Calculated properties

crystal & space group & functional & remark & total magnetic moment per atom [Bohr magnetons per atom] \\
\hline
TaTi₇Cu₆La₂O₂₄ & #148 & r2SCAN meta-GGA & the magnetic order is undecided & 0.07 \\
Cs2(N3)I & P4/mbm & r2SCAN+rVV10 & - & 0.00 \\